Computed values

r²SCAN predicts that LaRhGa2 [Cmcm] has a ⟨q<sub>Bader</sub>⟩(La) of 1.42 e, a ⟨q<sub>Bader</sub>⟩(Rh) of -1.20 e and a ⟨q<sub>Bader</sub>⟩(Ga) of -0.11 e.

r²SCAN predicts that tetragonal Ta<sub>2</sub>WRu<sub>5</sub>B<sub>2</sub> [P4/mbm, tetragonal] has a volume per atom of 13 Å3/atom.

r²SCAN predicts that Pd6Pt3Zn [P21/m] has a Drude plasma energy ħΩ_p of 3.56 eV, an RMS Fermi velocity of 2.28 ×10⁵ m/s, a ρ<sub>0λ</sub> product of 10.7 ×10⁻¹⁶ Ω m², a smallest intraband plasma frequency of 3.37 eV, an ω<sub>p</sub>,max of 3.80 eV and a product of bulk resistivity and mean free path (ρ<sub>0λ</sub>) along the optimal axis of 9.61 ×10⁻¹⁶ Ω m².

r²SCAN predicts that triclinic Mg<sub>2</sub>AlSi<sub>2</sub> [P-1, triclinic] has an average interband ε₂ between 800 and 2500 nm of 31.

r2SCAN+U predicts that Ca2CrTaO6 [P21/m] has an elastic tensor component C<sub>11</sub> of 294 GPa, an elastic tensor component C<sub>12</sub> of 102 GPa, an elastic tensor component C<sub>13</sub> of 136 GPa, an elastic tensor component C<sub>22</sub> of 350 GPa, an elastic tensor component C<sub>23</sub> of 103 GPa and an elastic tensor component C<sub>33</sub> of 306 GPa.

r2SCAN+rVV10 shifted to the HSE06 gap predicts that Cs2PaUS6 [Fm-3m] has an α at 589 nm (direct transitions only) of 18 per μm and a η<sub>max</sub> of an ideal 0.5 μm thick solar cell (direct transitions only) of 29.7 %.

r²SCAN gives cubic ZnRh<sub>2</sub>Se<sub>4</sub> [Fd-3m, cubic] a mean Zn Bader volume of 15.9 Å^3, a mean Rh Bader volume of 15.3 Å^3 and a mean Se Bader volume of 24.1 Å^3.

HSE predicts that CuCrZrS4 [P2/m] has a computed min. direct gap of 0.76 eV.

HSE gives orthorhombic BaCdSiSe<sub>4</sub> [Ama2, orthorhombic] a computed E<sub>gap</sub> of 3.0 eV.

r²SCAN predicts that Sr3C3Te [P-6m2] has a distance between nearest carbon atoms of 1.33 Å, a NN Sr–C separation of 2.55 Å and a NN Sr–Te separation of 3.30 Å.

r²SCAN predicts that orthorhombic In<sub>2</sub>CrS<sub>4</sub> [Imma, orthorhombic] has a number of electrons in occupied 5s states per In atom of 1.0, a DOS-weighted average of E − E<sub>F</sub> over occupied In 5s states of -7.61 eV, a number of electrons in occupied 5p states per In atom of 1.5, a number of electrons in occupied 3d states per Cr atom of 4.7, a DOS-weighted average of E − E<sub>F</sub> over occupied Cr 3d states of -2.46 eV and a number of electrons in occupied 3p states per S atom of 4.7.

r²SCAN gives tetragonal SrRhPdSb<sub>2</sub> [P4/nmm, tetragonal] a V<sub>zz</sub> at the Pd nucleus of -1.67 ×10²¹ V/m², a palladium electric field gradient (EFG) asymmetry parameter of 0.00, a magnitude of C<sub>Q</sub>(Pd) of 26.7 MHz and a max. NQR freq. (Pd) of 8.01 MHz.

r²SCAN gives the 99Ru Mössbauer spectrum of Y6Mg23Ru [Fm-3m] a Ru Mössbauer isomer shift with respect to ruthenium metal of 0.48 mm/s and a Ru quadrupole coupling constant of 0.00 mm/s.

r²SCAN predicts that hexagonal CaScAl [P6<sub>3</sub>/mmc, hexagonal] has a ⟨q<sub>Bader</sub>⟩(Ca) of 1.22 e, a ⟨q<sub>Bader</sub>⟩(Sc) of 1.17 e and a ⟨q<sub>Bader</sub>⟩(Al) of -2.39 e.

r²SCAN gives orthorhombic ScZrIn<sub>2</sub> [Pmmm, orthorhombic] a magnitude of C<sub>Q</sub>(Zr) of 21.7 MHz, a max. NQR freq. (Zr) of 6.03 MHz, a V<sub>zz</sub> at the In nucleus of -14.2 ×10²¹ V/m², an indium electric field gradient (EFG) asymmetry parameter of 0.03, a magnitude of C<sub>Q</sub>(In) of 266 MHz and a max. NQR freq. (In) of 44.3 MHz.

r²SCAN predicts that tetragonal SrNi<sub>4</sub>B<sub>4</sub> [P4<sub>2</sub>/n, tetragonal] has an unscreened free-carrier plasma energy ħω_p of 3.66 eV, a smallest principal value of unscreened ħω_p of 3.31 eV, a position of the lowest plasmon resonance of 15.93 eV, a Q<sub>LSP</sub> (−ε′/ε″) at 633 nm of 0.08, a solar-weighted absorptance of an optically thick sample of 43 % and a light transmittance τ<sub>v</sub> of a 10 nm layer of 31 %.

r²SCAN predicts that monoclinic Sr<sub>18</sub>La<sub>2</sub>MgRu<sub>9</sub>O<sub>40</sub> [C2/m, monoclinic] has a NN Mg–O separation of 1.94 Å, a NN Ru–O separation of 1.94 Å, a NN Sr–O separation of 2.34 Å and a NN La–O separation of 2.50 Å.

r²SCAN gives hexagonal Na<sub>5</sub>Pu<sub>3</sub>O<sub>12</sub> [P-62m, hexagonal] a computed width of the forbidden gap in the insulating spin sub-band of 1.90 eV.

HSE predicts that C9H6N2O5 [P-1] has a computed E<sub>gap</sub> of 2.9 eV.

r2SCAN+rVV10 predicts that triclinic C<sub>28</sub>H<sub>40</sub>Cl<sub>4</sub>N<sub>2</sub>Nb [P1, triclinic] has a NN H–C separation of 1.08 Å, a NN N–C separation of 1.32 Å, a distance between nearest carbon atoms of 1.38 Å, a NN N–Nb separation of 2.20 Å and a NN Nb–Cl separation of 2.34 Å.

r2SCAN+rVV10 gives monoclinic BaPb<sub>2</sub>CdBr<sub>8</sub> [P2/m, monoclinic] a V<sub>zz</sub> at the Cd nucleus of 3.25 ×10²¹ V/m² and a cadmium electric field gradient (EFG) asymmetry parameter of 0.14.

r2SCAN+rVV10 predicts that monoclinic Na<sub>2</sub>Sr<sub>5</sub>Cl<sub>12</sub> [C2/m, monoclinic] has a ⟨q<sub>Bader</sub>⟩(Na) of 0.87 e, a ⟨q<sub>Bader</sub>⟩(Sr) of 1.65 e and a ⟨q<sub>Bader</sub>⟩(Cl) of -0.83 e.

r²SCAN predicts that PtCu5Al6 [Immm] has a number of electrons in occupied 5d states per Pt atom of 9.1, a DOS-weighted average of E − E<sub>F</sub> over occupied Pt 5d states of -5.17 eV, a number of electrons in occupied 3d states per Cu atom of 9.7, a DOS-weighted average of E − E<sub>F</sub> over occupied Cu 3d states of -4.54 eV, a number of electrons in occupied 3p states per Al atom of 2.5 and a DOS-weighted average of E − E<sub>F</sub> over occupied Al 3p states of -5.02 eV.

r2SCAN+U gives Y-211 (BaY<sub>2</sub>CuO<sub>5</sub>) a mean Ba Bader volume of 22.7 Å^3, a mean Y Bader volume of 12.0 Å^3, a mean Cu Bader volume of 9.8 Å^3 and a mean O Bader volume of 13.3 Å^3.